SnSiO4 (space group Cmmm), N substituting for O (next to 1 Si), under +0.8% of biaxial strain in the (001) plane ({001} on the underlying tetragonal axes), 1 in 16 by PBEsol (remark: doubtful) → largest local spin magnetic moment μ_spin 0.499 Bohr magnetons